Relaxed structures from a DFT study of Be on In's site at the P core of the Lomer edge dislocation in InP (F-43m)

They can include metastable forms and reference structures, such as a clean host or a free molecule. Learned potentials proposed many of the starting structures, and made any amorphous part.

The defect in the dipole's cell (BeIn279P280, net moment 1 μB), relaxed in r2SCAN:
560
Lattice="20.6708 -20.9767 -2.0937 20.6722 20.9767 2.0832 0 0 16.707" pbc="T T T"
In 13.084 -12.542 -0.088
In 20.696 -18.759 -0.006
P 22.857 -17.256 -0.006
P 18.721 -17.212 -0.005
In 21.25 -12.775 -0.009
In 25.392 -12.799 -0.009
In 17.19 -12.654 -0.013
P 23.339 -11.262 -0.008
P 27.55 -11.34 -0.008
P 15.18 -11.154 -0.026
P 19.267 -11.206 -0.007
P 11.022 -11.11 -0.003
In 8.942 -6.946 0.003
In 13.101 -6.945 0.002
In 17.18 -6.846 -0.005
In 21.198 -6.743 -0.006
In 25.358 -6.727 -0.007
In 29.583 -6.639 -0.008
In 33.804 -6.639 -0.009
P 11.021 -5.573 0.025
P 6.941 -5.436 -0.001
P 15.102 -5.436 -0.003
P 19.114 -5.236 -0.005
P 23.231 -5.224 -0.006
P 27.415 -5.165 -0.007
P 35.972 -5.165 -0.009
P 31.694 -5.05 -0.008
In 9.654 -1.202 0.036
In 12.39 -1.202 0.036
In 1.566 -0.767 0.002
In 5.719 -0.843 0.006
In 16.324 -0.843 0.004
In 20.478 -0.767 -0.003
In 24.692 -0.729 -0.006
In 38.695 -0.729 -0.009
In 28.983 -0.63 -0.007
In 34.404 -0.63 -0.009
P 31.694 4.612 1.825
In 29.965 2.855 2.04
In 33.422 2.855 2.04
In 29.632 8.434 1.996
P 20.232 -20.209 2.083
In 23.12 -15.779 2.082
In 18.995 -15.744 2.081
P 25.279 -14.306 2.082
P 21.107 -14.248 2.083
P 17.115 -14.082 2.081
In 19.286 -9.759 2.08
In 23.36 -9.758 2.081
In 27.546 -9.787 2.081
In 11.022 -9.716 2.077
In 15.196 -9.746 2.062
P 8.921 -8.343 2.09
P 13.122 -8.343 2.089
P 17.243 -8.28 2.074
P 21.305 -8.222 2.082
P 25.447 -8.25 2.081
P 29.62 -8.196 2.081
In 11.022 -4.138 2.095
In 7.058 -4.02 2.089
In 14.986 -4.02 2.088
In 18.898 -3.772 2.085
In 23.018 -3.737 2.083
In 27.269 -3.649 2.083
In 36.118 -3.65 2.081
In 31.694 -3.495 2.081
P 9.073 -2.586 2.094
P 12.97 -2.587 2.094
P 5.255 -2.281 2.089
P 16.789 -2.28 2.086
P 20.877 -2.225 2.084
P 25.046 -2.204 2.082
P 38.341 -2.204 2.079
P 29.368 -2.103 2.083
P 34.02 -2.103 2.082
In 8.504 2.021 2.093
In 13.54 2.022 2.091
In 4.208 2.188 2.089
In 17.837 2.188 2.085
In 22.019 2.217 2.082
In 26.123 2.258 2.079
In 37.264 2.259 2.075
P 11.022 3.219 2.087
P 6.458 3.618 2.087
P 15.586 3.618 2.085
P 19.859 3.721 2.084
P 23.995 3.764 2.083
P 27.81 4.086 2.072
P 35.577 4.086 2.071
In 8.942 8.024 2.087
In 13.103 8.024 2.086
In 17.324 8.178 2.082
In 21.467 8.202 2.08
In 25.526 8.322 2.073
P 11.022 9.617 2.086
P 15.166 9.636 2.084
P 19.377 9.714 2.082
P 23.448 9.77 2.079
P 27.536 9.823 2.059
In 25.536 14.131 2.081
In 17.358 14.249 2.084
In 21.518 14.234 2.083
P 23.601 15.741 2.083
P 19.485 15.753 2.083
In 31.694 5.773 4.037
P 30.578 1.436 4.133
P 32.81 1.436 4.133
P 29.607 7.126 4.149
P 33.781 7.126 4.148
In 27.52 11.23 4.147
In 20.701 -18.761 4.17
P 22.86 -17.256 4.171
P 18.729 -17.209 4.172
In 21.259 -12.771 4.171
In 25.396 -12.798 4.171
In 17.206 -12.655 4.17
In 13.119 -12.478 4.158
P 23.346 -11.259 4.172
P 27.552 -11.338 4.17
P 19.278 -11.201 4.172
P 11.022 -11.105 4.173
P 15.221 -11.121 4.169
In 8.947 -6.935 4.172
In 13.096 -6.935 4.171
In 17.178 -6.856 4.164
In 21.199 -6.744 4.17
In 25.359 -6.728 4.171
In 29.584 -6.639 4.17
In 33.803 -6.639 4.169
P 11.021 -5.554 4.173
P 6.936 -5.442 4.174
P 15.108 -5.442 4.172
P 19.113 -5.243 4.169
P 23.233 -5.225 4.171
P 27.416 -5.166 4.171
P 35.972 -5.166 4.169
P 31.694 -5.049 4.17
In 9.653 -1.221 4.176
In 12.392 -1.222 4.175
In 1.566 -0.768 4.177
In 5.721 -0.844 4.176
In 16.322 -0.844 4.173
In 20.478 -0.768 4.172
In 24.691 -0.729 4.169
In 38.696 -0.729 4.166
In 28.988 -0.604 4.157
In 34.4 -0.604 4.156
P 7.936 0.619 4.175
P 14.107 0.619 4.173
P 3.754 0.739 4.176
P 18.29 0.739 4.172
P 22.483 0.768 4.171
P 26.7 0.834 4.17
P 36.688 0.835 4.166
In 11.022 4.82 4.174
In 6.653 5.115 4.175
In 15.391 5.114 4.173
In 19.596 5.198 4.172
In 23.72 5.232 4.169
In 27.708 5.512 4.161
In 35.68 5.513 4.16
P 8.92 6.454 4.175
P 13.125 6.454 4.174
P 17.437 6.67 4.173
P 21.609 6.729 4.171
P 25.6 6.895 4.167
In 11.023 11.183 4.174
In 15.17 11.189 4.173
In 19.356 11.218 4.171
In 23.43 11.217 4.167
P 17.269 12.727 4.172
P 25.473 12.697 4.16
P 13.096 12.78 4.174
P 21.41 12.754 4.17
In 19.698 17.24 4.172
In 23.818 17.204 4.173
P 21.839 18.752 4.172
P 29.371 -2.087 6.249
P 34.017 -2.087 6.247
In 29.927 2.782 6.247
In 33.461 2.782 6.247
P 31.694 4.504 6.21
In 29.597 8.499 6.242
P 20.234 -20.209 6.259
In 23.123 -15.78 6.259
In 19.001 -15.744 6.261
P 25.283 -14.309 6.261
P 21.111 -14.247 6.26
P 17.119 -14.082 6.262
In 19.292 -9.757 6.262
In 23.363 -9.755 6.26
In 27.549 -9.786 6.259
In 11.022 -9.711 6.261
In 15.214 -9.723 6.259
P 8.919 -8.342 6.257
P 13.124 -8.341 6.256
P 17.259 -8.265 6.262
P 21.31 -8.219 6.261
P 25.45 -8.247 6.261
P 29.621 -8.194 6.259
In 11.022 -4.142 6.254
In 7.057 -4.023 6.26
In 14.987 -4.023 6.259
In 18.895 -3.779 6.259
In 23.018 -3.737 6.259
In 27.273 -3.642 6.255
In 36.115 -3.642 6.253
In 31.694 -3.488 6.255
P 9.073 -2.589 6.255
P 12.971 -2.59 6.255
P 5.254 -2.283 6.262
P 16.79 -2.282 6.259
P 20.874 -2.229 6.259
P 25.045 -2.203 6.258
P 38.342 -2.203 6.255
In 8.505 2.021 6.257
In 13.539 2.021 6.256
In 4.21 2.187 6.262
In 17.834 2.187 6.258
In 22.015 2.215 6.258
In 26.111 2.257 6.258
In 37.277 2.258 6.254
P 11.022 3.219 6.261
P 6.46 3.618 6.263
P 15.584 3.618 6.261
P 19.855 3.721 6.26
P 23.986 3.767 6.26
P 27.81 4.08 6.255
P 35.578 4.08 6.254
In 8.944 8.024 6.262
In 13.101 8.024 6.261
In 17.32 8.179 6.262
In 21.457 8.205 6.259
In 25.509 8.322 6.256
P 11.022 9.618 6.263
P 15.163 9.638 6.262
P 19.37 9.717 6.262
P 23.438 9.776 6.259
P 27.494 9.856 6.254
In 25.538 14.121 6.25
In 17.358 14.248 6.262
In 21.517 14.232 6.259
P 23.602 15.733 6.256
P 19.483 15.752 6.26
In 20.704 -18.762 8.348
P 22.864 -17.257 8.348
P 18.731 -17.21 8.349
In 21.259 -12.772 8.35
In 25.396 -12.797 8.348
P 23.345 -11.26 8.348
P 27.553 -11.339 8.347
In 8.941 -6.949 8.347
In 13.103 -6.948 8.346
In 21.198 -6.743 8.35
In 25.361 -6.722 8.348
In 29.584 -6.634 8.346
In 33.803 -6.635 8.346
P 11.022 -5.577 8.324
P 23.232 -5.223 8.348
P 27.418 -5.156 8.347
P 35.969 -5.157 8.345
P 31.694 -5.042 8.346
In 9.655 -1.203 8.311
In 12.39 -1.204 8.311
In 1.568 -0.769 8.35
In 5.72 -0.844 8.344
In 16.324 -0.844 8.341
In 20.476 -0.769 8.345
In 24.69 -0.729 8.347
In 38.698 -0.729 8.343
In 28.979 -0.625 8.346
In 34.409 -0.625 8.345
P 7.932 0.624 8.347
P 14.111 0.624 8.346
P 18.289 0.74 8.347
P 22.481 0.767 8.347
P 26.7 0.834 8.347
P 36.688 0.834 8.344
P 30.578 1.404 8.346
P 32.81 1.404 8.345
In 11.022 4.825 8.342
In 19.593 5.197 8.348
In 23.714 5.232 8.348
In 27.698 5.507 8.346
In 35.69 5.507 8.345
In 31.694 5.808 8.345
P 13.124 6.455 8.35
P 21.605 6.729 8.349
P 25.596 6.895 8.348
P 29.594 7.129 8.346
P 33.794 7.129 8.345
In 23.424 11.22 8.349
In 27.502 11.253 8.345
P 25.457 12.712 8.348
P 21.406 12.757 8.349
In 19.698 17.24 8.348
In 23.82 17.197 8.346
P 21.842 18.748 8.347
In 17.204 -12.652 8.353
In 13.119 -12.477 8.366
P 19.278 -11.202 8.35
P 11.022 -11.104 8.351
P 15.219 -11.117 8.354
In 17.177 -6.854 8.359
P 6.941 -5.438 8.352
P 15.103 -5.438 8.35
P 19.111 -5.241 8.352
P 3.755 0.74 8.351
In 6.658 5.109 8.353
In 15.387 5.109 8.351
P 8.92 6.455 8.351
P 17.432 6.667 8.351
In 11.023 11.184 8.351
In 15.167 11.191 8.351
In 19.353 11.221 8.35
P 17.266 12.729 8.352
P 13.095 12.782 8.352
P 20.24 -20.208 10.438
In 23.122 -15.78 10.436
In 18.996 -15.744 10.439
P 25.282 -14.309 10.436
P 21.108 -14.25 10.437
P 17.116 -14.082 10.44
In 19.286 -9.76 10.441
In 23.36 -9.756 10.437
In 27.547 -9.786 10.435
In 11.022 -9.718 10.448
P 8.925 -8.34 10.44
P 13.119 -8.339 10.439
P 17.242 -8.28 10.447
P 21.304 -8.221 10.438
P 25.448 -8.248 10.434
P 29.62 -8.195 10.434
In 11.022 -4.202 10.413
In 7.048 -4.026 10.442
In 14.997 -4.026 10.441
In 18.894 -3.772 10.436
In 23.015 -3.736 10.436
In 27.271 -3.641 10.439
In 36.116 -3.641 10.437
In 31.694 -3.488 10.436
P 9.102 -2.609 10.383
P 12.942 -2.61 10.383
P 5.264 -2.272 10.441
P 16.781 -2.272 10.438
P 20.871 -2.222 10.437
P 25.042 -2.201 10.437
P 38.345 -2.201 10.433
P 29.37 -2.087 10.444
P 34.018 -2.087 10.442
In 8.524 2.018 10.427
In 13.52 2.018 10.426
In 4.217 2.189 10.436
In 17.827 2.189 10.432
In 22.011 2.214 10.436
In 26.11 2.257 10.437
In 37.278 2.258 10.433
In 29.927 2.782 10.444
In 33.461 2.782 10.444
P 11.022 3.227 10.434
P 6.472 3.61 10.444
P 15.572 3.609 10.442
P 19.851 3.72 10.437
P 23.984 3.766 10.437
P 27.809 4.08 10.438
P 35.578 4.08 10.436
In 8.945 8.024 10.439
In 13.1 8.024 10.438
In 17.32 8.179 10.438
In 21.457 8.204 10.438
In 25.512 8.324 10.439
P 11.022 9.618 10.439
P 15.163 9.637 10.439
P 19.37 9.716 10.438
P 23.438 9.775 10.437
P 27.497 9.859 10.439
In 25.539 14.123 10.445
In 21.518 14.234 10.438
In 17.355 14.254 10.439
P 23.605 15.736 10.439
P 19.484 15.754 10.438
In 15.194 -9.745 10.463
P 31.694 4.503 10.481
In 29.598 8.499 10.45
In 20.699 -18.759 12.528
P 22.861 -17.257 12.524
P 18.722 -17.212 12.525
In 21.25 -12.775 12.527
In 25.392 -12.798 12.524
In 17.19 -12.655 12.534
P 23.339 -11.262 12.524
P 27.55 -11.34 12.523
P 15.18 -11.154 12.549
P 19.268 -11.207 12.528
P 11.022 -11.11 12.529
In 8.948 -6.945 12.53
In 13.095 -6.944 12.528
In 17.182 -6.847 12.526
In 21.197 -6.742 12.525
In 25.357 -6.727 12.523
In 29.584 -6.638 12.522
In 33.804 -6.639 12.521
P 11.021 -5.556 12.527
P 6.944 -5.437 12.528
P 15.1 -5.437 12.527
P 19.113 -5.234 12.525
P 23.23 -5.223 12.524
P 27.414 -5.165 12.522
P 35.973 -5.165 12.52
P 31.694 -5.049 12.521
In 9.539 -1.37 12.527
In 12.505 -1.371 12.527
In 1.575 -0.767 12.531
In 5.729 -0.839 12.529
In 16.315 -0.839 12.526
In 20.47 -0.767 12.526
In 24.687 -0.728 12.526
In 38.701 -0.728 12.522
In 28.986 -0.604 12.536
In 34.401 -0.604 12.534
P 7.995 0.61 12.528
P 14.049 0.61 12.527
P 3.768 0.746 12.53
P 18.276 0.746 12.526
P 22.475 0.768 12.526
P 26.697 0.834 12.525
P 36.691 0.834 12.522
In 11.022 4.824 12.528
In 6.658 5.112 12.529
In 15.387 5.112 12.527
In 19.594 5.197 12.526
In 23.72 5.232 12.527
In 27.708 5.512 12.531
In 35.68 5.512 12.53
P 8.921 6.456 12.528
P 13.124 6.455 12.527
P 17.433 6.667 12.526
P 21.607 6.727 12.526
P 25.6 6.895 12.526
P 29.607 7.126 12.543
P 33.781 7.126 12.542
In 11.023 11.184 12.527
In 15.169 11.19 12.527
In 19.357 11.22 12.527
In 23.43 11.217 12.528
In 27.522 11.231 12.548
P 17.269 12.728 12.526
P 25.474 12.697 12.533
P 13.096 12.782 12.526
P 21.412 12.755 12.526
In 19.701 17.241 12.526
In 23.822 17.205 12.524
P 21.845 18.755 12.525
In 13.084 -12.543 12.612
P 30.578 1.436 12.559
P 32.81 1.436 12.558
In 31.694 5.773 12.654
P 20.232 -20.209 14.614
In 23.103 -15.777 14.613
In 18.952 -15.741 14.614
P 21.079 -14.254 14.613
P 25.271 -14.311 14.61
P 17.053 -14.091 14.614
In 19.288 -9.759 14.613
In 23.36 -9.757 14.612
In 27.547 -9.787 14.611
In 11.022 -9.717 14.617
In 15.209 -9.725 14.615
P 8.923 -8.337 14.618
P 13.12 -8.336 14.617
P 17.255 -8.266 14.614
P 21.306 -8.221 14.613
P 25.447 -8.249 14.611
P 29.62 -8.196 14.611
In 11.022 -4.201 14.641
In 7.048 -4.026 14.615
In 14.996 -4.026 14.613
In 18.893 -3.772 14.615
In 23.014 -3.736 14.613
In 27.267 -3.649 14.61
In 36.12 -3.649 14.608
In 31.694 -3.495 14.61
P 5.263 -2.272 14.617
P 16.78 -2.272 14.615
P 20.87 -2.223 14.614
P 25.042 -2.204 14.612
P 38.345 -2.204 14.609
P 29.366 -2.104 14.609
P 34.021 -2.104 14.608
In 8.523 2.019 14.63
In 13.521 2.019 14.628
In 4.215 2.19 14.624
In 17.83 2.19 14.62
In 22.017 2.218 14.616
In 26.122 2.259 14.616
In 37.266 2.259 14.612
P 11.022 3.228 14.621
P 6.471 3.61 14.614
P 15.573 3.61 14.611
P 19.854 3.72 14.614
P 23.993 3.764 14.613
P 27.81 4.085 14.62
P 35.578 4.086 14.619
In 8.943 8.024 14.618
In 13.102 8.024 14.617
In 17.324 8.178 14.615
In 21.466 8.202 14.616
In 25.525 8.322 14.62
P 11.022 9.618 14.616
P 15.166 9.636 14.615
P 19.377 9.714 14.614
P 23.448 9.77 14.614
P 27.536 9.822 14.634
In 25.534 14.13 14.612
In 17.359 14.249 14.614
In 21.519 14.234 14.614
P 23.603 15.742 14.613
P 19.486 15.754 14.614
P 9.101 -2.609 14.671
P 12.942 -2.609 14.671
In 29.965 2.855 14.652
In 33.423 2.855 14.652
In 29.632 8.434 14.696
P 31.694 4.612 14.866
P 7.932 0.625 16.709
P 14.111 0.625 16.708
P 3.754 0.74 16.708
P 18.29 0.74 16.704
P 22.483 0.767 16.702
P 26.704 0.828 16.701
P 36.684 0.828 16.697
P 30.579 1.385 16.699
P 32.809 1.385 16.699
In 11.022 4.825 16.713
In 6.651 5.111 16.704
In 15.394 5.11 16.702
In 19.613 5.199 16.702
In 23.764 5.235 16.701
In 27.815 5.551 16.7
In 35.572 5.552 16.698
Be 31.694 5.78 16.698
P 8.916 6.455 16.705
P 13.128 6.454 16.705
P 17.444 6.665 16.701
P 21.636 6.723 16.701
P 25.662 6.885 16.7
P 29.881 6.949 16.7
P 33.507 6.949 16.699
In 11.023 11.183 16.705
In 15.169 11.19 16.703
In 19.356 11.219 16.702
In 23.428 11.218 16.7
In 27.507 11.252 16.7
P 17.269 12.727 16.702
P 25.461 12.71 16.7
P 13.096 12.78 16.704
P 21.41 12.756 16.701
In 19.702 17.24 16.702
In 23.823 17.204 16.702
P 21.846 18.754 16.702
